DFT results

Within HSE06, a (001) film of NaP (about 10 Å thick, with Cs for the outermost Na) is found to have an ionisation energy of 1.51 eV.
Within PBEsol+D3(BJ), the (111) facet of diamond (carbon) (hydrogen-terminated film, 6.2 Å thick) is found to have an ionisation energy of 3.70 eV.
Within TASK, rhombohedral Al3Ga2As2Sb3 (11-20) (R3m, rhombohedral) (4.2 Å thick film) is found to have an ionisation energy of 5.45 eV.
A (100) film of CuAsSe2 (about 8 Å thick (on the ordered crystal's own axes)) was studied in HISS, where its ionisation energy equals 5.59 eV.
A 2D sheet of monoclinic Ti2Hf3Se10 (C2/m, monoclinic) (2-layer slab) was studied in r2SCAN+D3(BJ), where its ionisation energy equals 5.63 eV.
Within r2SCAN+D3(BJ), a 2D sheet of monoclinic Mo3WSe4Te4 (Cm, monoclinic) (2-layer slab) (remark: doubtful) is found to have an ionisation energy of 5.64 eV.
A 2D sheet of monoclinic ScLiI4 (C2/m, monoclinic) (4-layer slab) was studied in sX-LDA, where its ionisation energy equals 6.77 eV.
monoclinic PdBaO3 (100) (C2/m, monoclinic) (4.9 Å thick film) was studied in PBEsol, where its ionisation energy equals 3.50 eV.